- PtSn$_{2}$ZrSe$_{8}$ in C2/m, monoclinic, [001], [010] shear strain component = +4.5%: r²SCAN mean nearest-neighbor separation 2.601 angstrom, minimum first-shell distance around Pt 2.519 angstrom, d$_{max}$ from Pt to its first coordination shell 2.561 angstrom
- TlLuSe$_{2}$ in R$\bar{3}$m, rhombohedral, constrained to the ScTlSe$_{2}$ lattice: GGA-PBEsol mean nearest-neighbor separation 2.853 angstrom, mean bond length between the Lu site and its 6 nearest neighbours 2.753 angstrom
- TiNb2N3 in P4/mmm, +1.12% shear strain between [110] and [001]: GGA-PBEsol mean nearest-neighbor separation 2.140 angstrom, d$_{max}$ from Ti to its first coordination shell 2.166 angstrom
- w-BN, (0001) in-plane biaxial strain of -2.25%, no out-of-plane cell relaxation: GGA-PBE mean nearest-neighbor separation 1.536 angstrom, minimum first-shell distance around B 1.536 angstrom, d$_{max}$ from B to its first coordination shell 1.578 angstrom
- AlGeN$_{2}$ in P6$_{3}$/mmc, hexagonal, constrained to the GaGeN$_{2}$ lattice: GGA-PBEsol mean nearest-neighbor separation 1.873 angstrom, mean bond length between the Al site and its 6 nearest neighbours 2.057 angstrom
- In2SSeTe, sheet: GGA-PBEsol mean nearest-neighbor separation 2.700 angstrom, vertical height h between the lowest and highest atoms 6.664 angstrom, a-axis length 3.955 angstrom, first-shell ⟨d⟩ at the In site 2.764 angstrom
- Sn3SSe3Te2, sheet: r²SCAN mean nearest-neighbor separation 2.730 angstrom, vertical height h between the lowest and highest atoms 3.382 angstrom, a-axis length 3.918 angstrom, unit-cell parameter b 20.26 angstrom, mean bond length between the Sn site and its 6 nearest neighbours 2.775 angstrom
- ordered In$_{1.5}$Ga$_{0.5}$O$_{3}$ in R3, rhombohedral, (0001) in-plane biaxial strain of -3%, no out-of-plane cell relaxation: GGA-PBEsol mean nearest-neighbor separation 2.003 angstrom, minimum first-shell distance around In 2.066 angstrom, d$_{max}$ from In to its first coordination shell 2.229 angstrom